{"formula": "Bi3Y4Sb", "sg": "Pm-3m", "xc": "r2SCAN", "Debye temperature from elastic wave velocities [K]": 236.5}
{"formula": "Ba2OI2", "sg": "Ibam", "xc": "MACE-MPA-0 (machine-learned potential)", "Debye temperature from elastic wave velocities [K]": 145.1}
{"formula": "Ga3In2As5", "sg": "C2", "xc": "PBEsol", "remark": "doubtful", "Debye temperature from elastic wave velocities [K]": 271.4}
{"formula": "GaIn3Sb4", "sg": "Cm", "xc": "PET-MAD-S 1.6 (machine-learned potential)", "Debye temperature from elastic wave velocities [K]": 206.0}
{"formula": "Li4I3Cl", "sg": "Pm-3m", "xc": "PET-OMAD-S (machine-learned potential)", "Debye temperature from elastic wave velocities [K]": 231.2}
{"formula": "SnZn3Te4", "sg": "Pm-3m", "xc": "PET-MAD-S 1.6 (machine-learned potential)", "Debye temperature from elastic wave velocities [K]": 247.3}
{"formula": "Ti2AgNaRb2O6", "sg": "C2", "xc": "PBEsol", "Debye temperature from elastic wave velocities [K]": 247.0}
{"formula": "AlInN2", "sg": "Pmn2_1", "xc": "CHGNet 0.3.0 (machine-learned potential)", "Debye temperature from elastic wave velocities [K]": 440.7}
{"formula": "NbTaLi2O6", "sg": "R3", "xc": "PBEsol", "Debye temperature from elastic wave velocities [K]": 544.8}
{"formula": "Cd3ZnS4", "sg": "P-43m", "xc": "Stillinger-Weber (force field)", "Debye temperature from elastic wave velocities [K]": 331.1}
{"formula": "SnGeSi2O8", "sg": "Pm", "xc": "SevenNet-l3i5+D3(BJ) (machine-learned potential)", "Debye temperature from elastic wave velocities [K]": 792.3}
{"formula": "MgScSe2I", "sg": "I-4m2", "xc": "PBEsol", "Debye temperature from elastic wave velocities [K]": 191.4}
{"formula": "Cd4Te3S", "sg": "P-43m", "xc": "CHGNet 0.3.0+D3(BJ) (machine-learned potential)", "Debye temperature from elastic wave velocities [K]": 54.32}
{"formula": "Na2BrF", "sg": "P4/mmm", "xc": "PET-MAD-S 1.6 (machine-learned potential)", "Debye temperature from elastic wave velocities [K]": 284.9}
{"formula": "GaLu3O6", "sg": "R-3", "xc": "r2SCAN", "Debye temperature from elastic wave velocities [K]": 405.7}
{"formula": "Rb5CsO2Br2", "sg": "I4/mmm", "xc": "MACE-MPA-0 (machine-learned potential)", "Debye temperature from elastic wave velocities [K]": 177.4}
{"formula": "Sc3InN4", "sg": "Pm-3m", "xc": "r2SCAN", "Debye temperature from elastic wave velocities [K]": 748.8}
{"formula": "ZrGeSi4N8", "sg": "Pm", "xc": "GFN1-xTB (tight binding)", "Debye temperature from elastic wave velocities [K]": 519.6}
{"formula": "RuWO5", "sg": "Amm2", "xc": "PBEsol", "Debye temperature from elastic wave velocities [K]": 525.5}
{"formula": "GaInN2", "sg": "P-4m2", "xc": "SevenNet-l3i5+D3(BJ) (machine-learned potential)", "Debye temperature from elastic wave velocities [K]": 443.1}
{"formula": "HgZn3Te4", "sg": "P-43m", "xc": "Stillinger-Weber (force field)", "Debye temperature from elastic wave velocities [K]": 190.2}
{"formula": "LuY3O6", "sg": "Cm", "xc": "MACE-MPA-0 (machine-learned potential)", "Debye temperature from elastic wave velocities [K]": 357.5}
{"formula": "Al8SrBa", "sg": "C2/m", "xc": "MACE-MPA-0 (machine-learned potential)", "Debye temperature from elastic wave velocities [K]": 346.8}
{"formula": "Hf4CN3", "sg": "Pm-3m", "xc": "CHGNet 0.3.0 (machine-learned potential)", "Debye temperature from elastic wave velocities [K]": 325.6}